Simulation summary

formula	symmetry	system	method	remark	result
Sc5RhIn4	P4/mmm	(110) surface, 8.9 Å film	r2SCAN	-	work function φ 3.9 eV
FeCo₅Al₆ (010)	Cmmm	6.0 Å thin film	HSE06	doubtful	work function φ 4.7 eV
ordered In₀.₃₇₅Ga₀.₆₂₅P₀.₇₅As₀.₂₅	R3m	neutral missing indium atom (site 2 of 3), 48-atom simulation cell	r2SCAN	-	mean outward NN displacement Δr around the defect -0.238 angstrom; largest displacement magnitude among host-lattice atoms 0.343 angstrom
ordered Ge₀.₅Si₀.₅O₂	P4̄2₁m	neutral missing silicon atom, 24-atom simulation cell	MS2	-	total spin magnetic moment of the cell 3.969 μB; highest spin moment of any atom 0.553 μB
CaHfN₂	R3̄m	-	r2SCAN	-	formation energy from the elements -1.8 eV atom⁻¹
K8Au4P2BiSb	Imm2	-	LDA	doubtful: it includes the strain energy of another functional's geometry	enthalpy of mixing ΔH_mix from the Amm2 end members K₄Au₂PBi and K₄Au₂PSb 0.325 meV per atom
Sn₃Ge₄C	P3m1	neutral missing tin atom (site 1 of 3), 32-atom supercell, referenced to the pure elements	PBEsol	-	ΔEf 1.0 eV
AgMnTiS₄	Imma	lead substitutional on silver, 1 in every 4 substituted	LDA	doubtful: it includes the strain energy of another functional's geometry	substitutional energy 0.5 eV
ordered Mg₀.₄Zn₀.₆S	C2	-	HSE06	-	formation energy from the elements -1.2 eV atom⁻¹
HgTe	F4̄3m	nickel substitutional on mercury, 1 in every 16 substituted	PBEsol	doubtful: the moment doesn't fit the electron count, so bands are partly filled on this k-mesh	total spin magnetic moment of the cell 0.963 μB; highest spin moment of any atom 0.470 μB
Y₄Rh₂Au	R3̄m	-	PBEsol	-	elastic stiffness coefficient c33 121.9 GPa; elastic stiffness coefficient c44 42.31 GPa; ν_VRH 0.349; longitudinal wave speed cL in a polycrystal 4.057 km/s; aggregate shear-wave velocity VS 1.956 km/s; Debye temperature (elastic) 231.2 K
YCu₂Zn₃	P6/mmm	gadolinium substitutional on yttrium, 1 in every 6 substituted	r2SCAN	-	density of states N(E) averaged over approximately EF ± 0.4 eV 0.438 states/eV per atom; spin polarization near the Fermi level -1.16 %; total spin magnetic moment of the cell 7.409 μB; highest spin moment of any atom 7.182 μB
modified-fluorite RuO₂	-	-	PBEsol+DMFT	-	largest screened d-shell local moment in the paramagnetic phase 0.533 μB; maximum equal-time d-shell moment 1.678 μB
HfNb₂B₄	Immm	-	r2SCAN	-	density of states N(E) averaged over approximately EF ± 0.2 eV 0.147 states/eV per atom
CrSbSe	P2₁3	neutral missing antimony atom, 24-atom simulation cell	PBEsol	-	total spin magnetic moment of the cell 25 μB; highest spin moment of any atom 3.177 μB
Cs₃IrF₆	C2/m	neutral oxygen in an interstitial position, 30-atom simulation cell	LDA	-	calculated largest energy gap near the Fermi level 1.376 eV; calculated HOMO-LUMO gap 0.066 eV
CoNiAl₃ (010)	Imm2	7.3 Å thin film	PBEsol	-	surface formation energy 2.0 J m-2
Y₃InO	P6₃/mmc	selenium substitutional on oxygen, 1 in every 6 substituted	r2SCAN+D3(BJ)-ATM	-	substitutional energy 4.4 eV
Ti3Pd2	P4/mmm	(101) surface, 11.2 Å film	N12	-	density of states N(E) averaged over approximately EF ± 0.2 eV 1.429 states/eV per atom; spin polarization near the Fermi level 2.72 %; highest spin moment of any atom 0.480 μB
DyCuOSe	P4/nmm	-	TASK	not the ground state	highest spin moment of any atom 4.751 μB
YWC₂	Pnma	silicon substitutional on carbon (next to 2 W), 1 in every 16 substituted	PBEsol	-	substitutional energy 1.9 eV
Y₂VO₅	C2/c	chromium substitutional on vanadium, 1 in every 4 substituted	HSE06	-	substitutional energy 2.1 eV
Ti₂In₅	P4/mbm	tin substitutional on titanium, 1 in every 8 substituted	PBEsol	-	substitutional energy 1.5 eV
La2Rh4AlGe3	P-4m2	neutral Al interstitial, 30-atom cell	rev-vdW-DF2	-	density of states N(E) averaged over approximately EF ± 0.4 eV 0.532 states/eV per atom
RhCo₄	I4/mmm	-	MACE-MPA-0 (machine-learned potential)	-	atomic volume 12 Å³ per atom
LaInO₃	P2₁/m	neutral missing oxygen atom (site 3 of 3), 30-atom supercell, referenced to the pure elements	MACE-MPA-0 (machine-learned potential)	-	ΔEf 4.0 eV
Sr2Pt3Sn	R-3m	La substituting for Sr, 1 in 8	PBEsol	-	density of states N(E) averaged over approximately EF ± 0.4 eV 0.468 states/eV per atom
orpiment (As₂S₃)	-	bromine substitutional on sulfur (site 1 of 3), 2.78% Br-doped	r2SCAN+D3(BJ)	-	a-axis lattice constant 4.222 angstrom; cell length b 9.673 angstrom; cell parameter along the c axis 12.24 angstrom; ⟨dNN⟩ (dopant site, 2-fold coordination) 2.778 angstrom; volumetric strain based on volume per atom -0.342 %
Ba3SrCu4O6	P1	-	HSE06	-	enthalpy of mixing ΔH_mix from the C2/m end members Ba₂Cu₂O₃ and Sr₂Cu₂O₃ 3.674 meV per atom
Mo₂CoNi₂Si₄ (112̄0)	P3̄m1	7.5 Å thin film	optB88-vdW	-	density of states N(E) averaged over approximately EF ± 0.2 eV 0.967 states/eV per atom
Au₃Ag₆In₂ (001)	C2/m	10.1 Å thin film	HSE12s	-	work function φ 4.1 eV
Lu₂ZnO₄	C2/m	magnesium substitutional on lutetium (site 2 of 2), 1 in every 8 substituted	PBEsol	-	total spin magnetic moment of the cell 0.936 μB; highest spin moment of any atom 0.150 μB